Calculated properties

According to r2SCAN+rVV10, a 6-atom Zn cluster on hydroxylated monoclinic HfO2(-111), with 2.3 terminal OH and 2.3 bridging OH per nm² (energetically preferred 3D or upright adsorption geometry) has a shortest Zn-Zn distance in the cluster of 2.47 Å, a shortest bond length to surface O of 2.04 Å, a qB(cluster) of 0.29 e, a net spin magnetization of the cluster by Hirshfeld partitioning of 0.0 Bohr magnetons and an adhesion energy relative to the free cluster frozen in its supported geometry (positive = bound) of 2.40 eV.
At the r2SCAN+rVV10 level, a 6-atom Zn cluster on Si(111), with one CH3 on each top Si atom (lowest heaped or upright form) (remark: may include a change of the surface itself) shows a shortest Zn-Zn distance in the cluster of 2.54 Å, a shortest bond length to surface H of 2.84 Å, a qB(cluster) of 0.07 e, a net spin magnetization of the cluster by Hirshfeld partitioning of 0.0 Bohr magnetons and an adhesion energy relative to the free cluster frozen in its supported geometry (positive = bound) of 0.60 eV.